DFT results

Compound; Case; Theory; Remark; Core-level Sr 3d5/2 binding-energy shift (relative to Sr bonded to 10 C in gaseous SrCp2) [eV]
α-cristobalite SiO2(101) with 4.9 single silanols per nm²; Sr atom (bonded to 10 C, and to 3 O of the surface) of intact adsorbed SrCp2, coverage 0.61 per nm²; HSE06 ΔSCF on r²SCAN+rVV10 geometries; not checked against measurements; -1.32